* La2CdS4 in #227: revTPSS directionally averaged hole effective mass (harmonic mean) 0.785 m_e
* Cr2Al in P-3m1, spins parallel: PBEsol V/N 12.0 Å³ per atom
* In3BN3Sb in #156: HSEsol calculated energy gap 0.00 eV
* ZnIn2S2TeSe in P1: HSE06 photon energy at which the absorption coefficient reaches 10 μm⁻¹ 3.085 eV, 589 nm reflectivity 21.61 %, 589 nm refractive index 2.736, extinction coefficient κ (λ = 589 nm) 0.043, 193 nm refractive index 2.305, extinction coefficient κ (λ = 193 nm) 1.924